crystal; space group; case; method; remark; result
a-In-Ga-Zn-O (In:Ga:Zn = 1:3:2) containing an O_i defect; -; at a site where it rests at charge 0 as a peroxide ion, with O bonded to Zn at 2.06 Å, In at 2.16 Å, Zn at 2.17 Å, and O bonded to Zn at 1.94 Å, Zn at 1.99 Å, Fermi level at the conduction band minimum, against ½O2; r2SCAN; "a learned potential made the glass; not checked against measurements, and a related check on crystals missed; one site in one model"; "formation energy (charge 0) 1.11 eV; formation energy (charge -2) -1.08 eV"
reaction MoHCp(CO)3* → MoCp(CO)3* + H* on Mo(110); -; -; harmonic transition-state theory on RPBE//rev-vdW-DF2; it probably has a faster way to split; "log10 of the forward rate constant in s⁻¹ (200 °C) 13.0; log10 of the forward rate constant in s⁻¹ (300 °C) 13.1; log10 of the forward rate constant in s⁻¹ (400 °C) 13.1; log10 of the backward rate constant in s⁻¹ (300 °C, per site at unit coverages) 3.3; log10 of the reaction probability per collision from the gas (300 °C) 0.0"
H transfer from adsorbed CH2OH to the Ni/Si-terminated NiSi(010) surface (unit cell with b < a < c) to give CHOH* and H*; -; -; r²SCAN+rVV10//rev-vdW-DF2; the same calculation in rev-vdW-DF2 missed its lab check; activation barrier from the adsorbed reactant 1.38 eV
an O vacancy with added H and F near the interface of amorphous Al2O3 on amorphous InGaZnO4; -; 6.4 Å into the amorphous InGaZnO4 from interface 1; r2SCAN; "one site in one model; the defect moves or rebonds away from this site; a lower structure may be missing; not checked against measurements"; "binding energy (positive if bound) relative to a free H atom and a free F atom (charge +2 before and after) 7.02 eV; binding energy (positive if bound) relative to a free H atom and a free F atom (Fermi level at the VBM of amorphous InGaZnO4) 7.02 eV; binding energy (positive if bound) relative to a free H atom and a free F atom (Fermi level at mid-gap of amorphous InGaZnO4) 7.02 eV; binding energy (positive if bound) relative to a free H atom and a free F atom (Fermi level at the CBM of amorphous InGaZnO4) 7.02 eV"
CH3CHCH(ads) → CH2CHCH(ads) + H(ads) on Si-terminated C54-phase TiSi2(111); -; -; r²SCAN+rVV10//rev-vdW-DF2; not checked against measurements; reaction energy (each species adsorbed separately) 0.15 eV
titanium monocarbide; Fm-3m, #225; Si substitutional on C; PBEsol on r²SCAN geometries; not checked against measurements; solution energy (against bulk Si and diamond) 3.12 eV
3C-silicon carbide; -; Cu interstitial defect, in the lowest form on its migration path; PBEsol; not checked against measurements; "relaxation volume (charge +1, Fermi level at the valence band top) 10.1 Å³; relaxation volume (charge +1, Fermi level at the conduction band bottom) 9.5 Å³"
T-phase (P42/nmc) Hf0.5Zr0.5O2 (100) film with 8 layers of metal ions and vacuum on both sides; -; indexed on a 3.6 × 3.6 × 5.2 Å cell, Hf and Zr in alternate planes, with 1 × (O replaced by NH) on each face per 37 Å² cell; r²SCAN+rVV10; "not checked against measurements; the film left that phase as it relaxed, and what it became depends on the search"; "excess stress per face along the cell's 5.18 Å edge (positive if tensile) -7.41 N/m; excess stress per face perpendicular to the cell's 5.18 Å edge (positive if tensile) 9.41 N/m; magnitude of the shear excess stress per face along the cell's 5.18 Å edge 0.12 N/m"
amorphous Ga-Zn oxide (Ga:Zn = 2:1); -; "Ga atom (neighbours O at 1.85, 1.88 and 1.89 Å; nearest metal Ga at 3.04 Å; 1.84 Å from the defect) with the most spin in its sphere at an O vacancy holding one H (charge 0; as H on metal; the missing O was bonded to 2 Ga and 1 Zn; nearest metals Ga at 1.8 Å, Ga at 2.1 Å, Zn at 2.4 Å, Ga at 3.6 Å and Ga at 3.6 Å)"; LAK on r²SCAN geometries; "not checked against measurements; a learned potential made the glass; it may ionize in a larger cell; the isotropic part lacks core polarization; this form is never the stable one in HSE06"; "isotropic ⁶⁹Ga hyperfine coupling 3894 MHz; principal ⁶⁹Ga hyperfine value (smallest in size) 3818 MHz; principal ⁶⁹Ga hyperfine value (middle in size) 3818 MHz; principal ⁶⁹Ga hyperfine value (largest in size) 4047 MHz"
free pair of neutral lanthanum and lutetium atoms; -; lowest electronic state found; scalar-relativistic r²SCAN; -; highest occupied orbital energy (2.6 Å apart) -2.68 eV
gas-phase ion-pair formation e⁻ + GeH3(NHtBu) → GeH3⁻ + NHtBu⁺ (rearranged) + e⁻; -; -; ωB97M-V//ωB97X-D3(BJ); not checked against measurements; thermochemical threshold energy at 0 K 6.56 eV
Ga(CH3)3* on clean RuAl(110); -; coverage 1.00 per nm², reacted: split into GaCH3 (on Ru), CH3 (on Ru) and CH3 (on Al and Ru), 2 Ga-C bonds opened; rev-vdW-DF2; "the same calculation in r2SCAN+rVV10 missed its lab check; other products may be lower"; reactive adsorption energy from the gas (negative if exothermic) -2.80 eV
elementary step SiH2OC(CF3)(CHC(CF3)(O))* → SiH2* + hfac* over Ir(111); -; hfac: hexafluoroacetylacetonate; harmonic transition-state theory on optB88-vdW//rev-vdW-DF2; "the same calculation in rev-vdW-DF2 missed its lab check on barriers; further bonds break past the saddle"; log10 of the backward rate constant in s⁻¹ (300 °C, per site at unit coverages) 9.3
surplus Na atom in BPSG with three B and two P atoms per 14 Si atoms; -; Fermi level at mid-gap; HSE06 on r²SCAN geometries; "not checked against measurements; the glass is a bond-switching model"; most stable charge state 1 e
the gas-phase dissociative electron attachment e⁻ + c-C4F8O → C4F7O (SMILES F[C]1OC(F)(F)C(F)(F)C1(F)F) + F⁻; -; parent molecule: octafluorotetrahydrofuran; r²SCAN-D4//ωB97X-D3(BJ); not checked against measurements; thermochemical threshold energy at 0 K 1.76 eV
gas-phase dissociative ionization e⁻ + InH2(hmds) → InH(hmds) + H⁺ + 2 e⁻; -; hmds: bis(trimethylsilyl)amido; PBE0-D3(BJ)//ωB97X-D3(BJ); not checked against measurements; thermochemical threshold energy at 0 K 16.47 eV